1. NbW₅Mo (Fmm2, #42), biaxially strained by +2% in the (010) plane, cell otherwise fixed: PET-OMat-S (machine-learned potential) strain energy per atom 23.63 meV/atom, mean in-plane stress (negative in compression) 11.04 GPa
2. silver copper sulfide (Cmcm, #63), (001)-plane biaxial strain: -3%: PBEsol+D3 (remark: doubtful: it relaxed to a cell whose proportions differ from the given one's by over 8%) strain energy per atom 18.52 meV/atom, mean in-plane stress (negative in compression) -6.324 GPa
3. BaBi2HfO6 (R3), +1.5% shear strain between [0001] and [1-100]: DFT (r2SCAN) strain energy per atom 0.230 meV/atom, shearing stress 0.297 GPa
4. MgRuCo₂C (P4/mmm, #123), (001)-plane biaxial strain: +3%: SevenNet-0 (machine-learned potential) strain energy per atom 18.40 meV/atom, mean in-plane stress (negative in compression) 7.820 GPa
5. perovskite bismuth indate (Pna2₁, #33), biaxially strained by +2.25% in the (100) plane, cell otherwise fixed: PET-MAD-S 1.6 (machine-learned potential) strain energy per atom 8.647 meV/atom, mean in-plane stress (negative in compression) 4.085 GPa
6. scheelite strontium tungstate, +3% shear deformation between [001] and [100]: PET-OMat-S (machine-learned potential) strain energy per atom 1.138 meV/atom, shearing stress 0.783 GPa
7. RbLi₂BrCl₂ (Immm, #71), +1.6% uniaxial deformation along [010], cell otherwise fixed: DFT (r2SCAN) strain energy per atom 0.677 meV/atom, uniaxial stress (tension positive) 0.535 GPa
8. Ag₂GeS₃ (Cmc2₁, #36), under uniaxial strain of -2.4% in the [010] direction: SOGGA strain energy per atom 1.825 meV/atom, uniaxial stress (tension positive) -1.107 GPa
9. Ba₃Mg₃In₂Ga (P-62m, #189), (11-20)-plane biaxial strain: +3%: SevenNet-0 (machine-learned potential) strain energy per atom 4.577 meV/atom, mean in-plane stress (negative in compression) 0.701 GPa
10. Fe3Pd3Pt2Ni2 (Pm), +1.8% shear strain between [100] and [010]: EAM (force field) strain energy per atom 1.001 meV/atom, shearing stress 1.385 GPa
11. lithium hexahydridoplatinate(IV) (Fm-3m, #225), under uniaxial strain of -2% in the [110] direction: vdW-DF-C09 strain energy per atom 0.744 meV/atom, uniaxial stress (tension positive) -1.525 GPa
12. InGa2 (I4/mmm), +3% biaxial strain in the (001) plane: BEEF-vdW (remark: doubtful: the k-mesh, or the interpolation on it, may be too coarse) strain energy per atom 4.083 meV/atom, mean in-plane stress (negative in compression) 1.027 GPa